[DFT-HSE06] Ac2Cu2O5 (C2/m), (110) surface, 7.8 Å film: calculated band gap = 1.9 eV
[DFT-HSE06] monoclinic InSnAu4Sb2Bi4 (#6): calculated band gap = 0.0 eV
[DFT-HSE06] monoclinic ordered GaP0.5Sb0.5 (#8): calculated band gap = 1.0 eV
[DFT-HSE06] Cd2Hg2SiGeSe8 (C2): calculated band gap = 1.8 eV
[DFT-HSE06] rhombohedral LaNa3Cl6 (#148): calculated band gap = 6.7 eV
[DFT-HSE06] tetragonal HgLi2SiSe4(100) slab (#121), t_film = 14.3 Å: calculated band gap = 1.6 eV
[DFT-HSE06] MgIn2As2 (P63/mmc): calculated band gap = 0.0 eV
[DFT-HSE06] trigonal CoMg2Br6 (#162), 2D sheet, 2-layer stack: calculated band gap = 3.8 eV
[DFT-HSE06] CaO2 (Immm), (001) surface, 9.1 Å film: calculated band gap = 4.0 eV
[DFT-PBEsol] monoclinic Zn3Hg2Se3Te2(010) slab (#8), t_film = 8.5 Å: calculated band gap = 1.2 eV
[PBEsol+DMFT] orthorhombic CaVO3 (Pnma), (100) surface, 5.3 Å film: calculated band gap = 0.0 eV
[DFT-HSE06] Sr6Sb3O2, (101) film, about 15 Å thick (on the ordered crystal's own axes), with C for the outermost O: calculated band gap = 0.0 eV
[r2SCAN+SOC] tetragonal Mo6Ta(100) slab (#139), t_film = 6.3 Å: calculated band gap = 0.0 eV
[DFT-HSE06] trigonal PbSrK2Ge2O7 (#143): calculated band gap = 4.9 eV
[DFT-HSE06] trigonal SnMn2F6(11-20) slab (#162), t_film = 8.3 Å: calculated band gap = 4.5 eV
[DFT-HSE06] BiTl5Te4, (110) thin film, approximately 9 Å thick, indexed in the unit cell of the ordered structure: calculated band gap = 1.2 eV